DFT results

[r2SCAN] CsPt4Si4 in I4/m, tetragonal: density = 10.05 g/cm^3, energy above the convex hull of competing phases = -25 meV/atom, E_coh per atom = 5.34 eV per atom, density of states at the Fermi energy = 0.13 per eV per atom
[r2SCAN+U] beta′-Eu2Mo3O12: density = 4.41 g/cm^3, energy above the convex hull of competing phases = 11 meV/atom
[r2SCAN] Ni4GeTe7 in P3m1: density = 7.13 g/cm^3, energy above the convex hull of competing phases = 29 meV/atom, E_coh per atom = 3.38 eV per atom, density of states at the Fermi energy = 0.49 per eV per atom
[r2SCAN] Lu20Pa3HfZrAl15C32 in P1: density = 8.85 g/cm^3, energy above the convex hull of competing phases = 26 meV/atom, E_coh per atom = 6.33 eV per atom, density of states at the Fermi energy = 0.03 per eV per atom
[r2SCAN+rVV10] Ca3Cd2O5 in R-3m: density = 5.32 g/cm^3, energy above the convex hull of competing phases = 2 meV/atom, E_coh per atom = 4.86 eV per atom
[r2SCAN] MgTaNb2 in Cmme, orthorhombic: density = 8.67 g/cm^3, energy above the convex hull of competing phases = 57 meV/atom, E_coh per atom = 5.58 eV per atom, density of states at the Fermi energy = 1.11 per eV per atom
[r2SCAN+rVV10] KYGeS3 in Pnma, orthorhombic: density = 3.26 g/cm^3, energy above the convex hull of competing phases = 60 meV/atom, E_coh per atom = 4.63 eV per atom
[r2SCAN+U] Mn8Sb16O33 in P1, triclinic: density = 5.32 g/cm^3, energy above the convex hull of competing phases = 29 meV/atom
[r2SCAN] La2RhTaO7 in Imma, orthorhombic: density = 7.56 g/cm^3, energy above the convex hull of competing phases = 56 meV/atom, E_coh per atom = 6.69 eV per atom
[r2SCAN] Sc3Pd2Pt6Sn4 in R-3m, rhombohedral: density = 12.13 g/cm^3, energy above the convex hull of competing phases = 146 meV/atom, E_coh per atom = 5.25 eV per atom, density of states at the Fermi energy = 0.47 per eV per atom
[r2SCAN+rVV10] Na2Al2Si2Te2Se5S in P1: density = 3.60 g/cm^3, energy above the convex hull of competing phases = 20 meV/atom, E_coh per atom = 3.77 eV per atom
[r2SCAN] HfZrCS in P-3m1: density = 8.58 g/cm^3, energy above the convex hull of competing phases = 1 meV/atom, E_coh per atom = 7.18 eV per atom, density of states at the Fermi energy = 0.16 per eV per atom
[r2SCAN+rVV10] KBi2 in C2/m, monoclinic: density = 6.61 g/cm^3, energy above the convex hull of competing phases = 39 meV/atom, E_coh per atom = 2.32 eV per atom, density of states at the Fermi energy = 0.03 per eV per atom
[r2SCAN+rVV10] CuCd2InSe4 in Cm, monoclinic: density = 5.69 g/cm^3, energy above the convex hull of competing phases = 28 meV/atom, E_coh per atom = 3.13 eV per atom
[r2SCAN] W4Mo in I4/m: density = 17.41 g/cm^3, energy above the convex hull of competing phases = 3 meV/atom, E_coh per atom = 7.50 eV per atom, density of states at the Fermi energy = 0.41 per eV per atom
[r2SCAN] Hf5Tl2B8 in P-6m2, hexagonal: density = 12.06 g/cm^3, energy above the convex hull of competing phases = 21 meV/atom, E_coh per atom = 6.54 eV per atom, density of states at the Fermi energy = 0.18 per eV per atom